r2SCAN with semicore states predicts that an In atom (bonded to 6 O at 2.06 to 2.24 Å) in amorphous InGaZnO<sub>4</sub> cooled from the melt at 3 K/ps (undefected host, quenched structure no. 1) (remark: such values missed their lab check, which had only other elements; a learned potential made the glass) has a quadrupole coupling C_Q of ¹¹⁵In of -210 MHz.

r²SCAN gives an In atom (bonded to 6 O; 3.24 Å from the defect) at interstitial H (charge -1; as H on metal; nearest metals In at 1.9 Å, In at 2.0 Å, Ga at 2.8 Å, Ga at 3.0 Å and In at 3.1 Å) in amorphous In-Ga-Zn-O (In:Ga:Zn = 10:1:1) (remark: such values missed their lab check, which had only other elements; a learned potential made the glass; usually not the lowest form at this charge; the sign means little, as η is near 1) a quadrupole coupling C_Q of ¹¹⁵In of 195 MHz and a field-gradient asymmetry η of 0.97.